First-principles data

AgGaCl3Br (P1, No. 1) (+1% uniaxial strain along [100]) was studied in PET-OMAD-S (machine-learned potential), where its frequency of the lowest Γ-point optical mode (negative values denote imaginary frequencies) equals 29.67 cm-1.

Within vdW-DF, Sr2Mn3As2O2 (I-4m2, No. 119) is found to have a computed E_gap of 0.00 eV.

RaNiBr6 (R-3m, No. 166) was studied in PET-MAD-S 1.6 (machine-learned potential), where its average volume per atom equals 30.6 Å³ per atom.

MgCdZnO3 (P-3m1, No. 164) (-3% uniaxial strain along [0001]) was studied in r²SCAN+D4 (remark: without LO-TO splitting), where its maximum zone-center phonon frequency (no LO-TO splitting) equals 622 cm-1.

Ti5SiMo2Ru4 (I4/mmm, No. 139) was studied in DFT (PBEsol), where its polycrystalline longitudinal sound velocity equals 6.464 km/s, its v_t (polycrystal) equals 3.378 km/s and its Debye temperature from elastic wave velocities equals 464.9 K.

TiIrRhIn (I-4m2, No. 119) (+1% biaxial strain in the (001) plane) was studied in DFT (r2SCAN), where its unit cell dimension a equals 4.262 Å, its lattice parameter c equals 6.929 Å, its calculated density equals 12.08 g cm⁻³, its average nearest-neighbor distance equals 2.746 Å, its d_min(Ti–first shell) equals 2.746 Å and its longest center-to-vertex distance in the Ti coordination polyhedron equals 3.014 Å.

Within PET-OMAD-S+D3(BJ) (machine-learned potential), Ag2GaAlSe4 (I-42m) (remark: without LO-TO splitting) is found to have a maximum zone-center phonon frequency (no LO-TO splitting) of 369 cm-1.

Within DFT (r2SCAN), Ca3La2 (R-3m, No. 166) (at 4 GPa) is found to have a unit cell dimension a of 3.654 Å, a lattice parameter c of 45.41 Å, a calculated density of 3.777 g cm⁻³, an average nearest-neighbor distance of 3.597 Å, a d_min(Ca–first shell) of 3.654 Å and a longest center-to-vertex distance in the Ca coordination polyhedron of 3.741 Å.

Ag5Cu3 (P4/mmm) (-0.75% uniaxial strain along [110]) was studied in DFT (r2SCAN), where its density of states within about 0.2 eV of the Fermi energy equals 0.262 states/eV per atom.

Within DFT (PBEsol), TiNb2Cr (P4/mmm) (on the lattice of TiV2Cr) (remark: without LO-TO splitting) is found to have a maximum zone-center phonon frequency (no LO-TO splitting) of 338 cm-1.

BaGa (Imma, No. 74) was studied in N12, where its average volume per atom equals 30.2 Å³ per atom.

Within HISS, Rb2PbCd2S4 (C2/m, No. 12) is found to have an average volume per atom of 28.6 Å³ per atom.

Within PET-OMAD-S (machine-learned potential), Sc6Al2CN (Fm-3m) (+2.4% uniaxial strain along [111], other dimensions held) is found to have a strain energy of 6.390 meV atom⁻¹ and a uniaxial normal stress (compression negative) of 4.859 GPa.

Within optB88-vdW, stannite Cu2MnSnSe4 (+1% biaxial strain in the (001) plane) is found to have a density of states within about 0.2 eV of the Fermi energy of 0.140 states/eV per atom, a spin polarization near E_F of 16.81 % and a largest atomic spin magnetic moment of 4.120 Bohr magnetons.

Within rev-vdW-DF2, TiGeSi (Cmmm, No. 65) (on the lattice of WGeSi) is found to have a density of states within about 0.2 eV of the Fermi energy of 0.847 states/eV per atom.

CdMg4S2Se3 (R3m) was studied in r²SCAN+D3(BJ)-ATM (remark: doubtful: it includes the strain energy of another functional's geometry), where its heat of formation equals -1.39 eV per atom.

Within rSCAN, HfFe2Pd9 (P-3m1, No. 164) (remark: not the ground state; doubtful: it includes the strain energy of another functional's geometry) is found to have a ΔH_mix relative to FePd3 (Pm-3m) and HfPd3 (Pm-3m) of 9.060 meV atom⁻¹.

ordered CuIn0.5Ga0.5O2 (P2/m, No. 10) was studied in PET-OMAD-S (machine-learned potential), where its average volume per atom equals 12.2 Å³ per atom.

LaScNi4In2 (P-6m2, No. 187) was studied in DFT (PBEsol) (remark: without LO-TO splitting), where its maximum zone-center phonon frequency (no LO-TO splitting) equals 246 cm-1.

RuPt5 (Cmmm) was studied in PET-OMat-S (machine-learned potential), where its frequency of the lowest Γ-point optical mode (negative values denote imaginary frequencies) equals 92.27 cm-1.

NbTi2SiC4 (P3m1) was studied in hybrid DFT (HSE06) (remark: without LO-TO splitting), where its maximum zone-center phonon frequency (no LO-TO splitting) equals 720 cm-1.

Within OFR2, BeZn3Te4 (I-42m, No. 121) (+2% biaxial strain in the (001) plane, other dimensions held) is found to have a computed E_gap of 1.84 eV.

Within DFT (r2SCAN), TaPO5 (P4/nmm, No. 129) (on the lattice of TaSbO5) is found to have a frequency of the lowest Γ-point optical mode (negative values denote imaginary frequencies) of 81.55 cm-1, a mean clamped-ion dielectric constant of 3.933, a n_avg (long-wavelength limit, mean over directions) of 1.983 and a birefringence Δn (n_e − n_o) of 0.034.

Within PET-MAD-S 1.6 (machine-learned potential), ZrAu5Sb (P4/mmm, No. 123) (remark: without LO-TO splitting) is found to have a maximum zone-center phonon frequency (no LO-TO splitting) of 164 cm-1.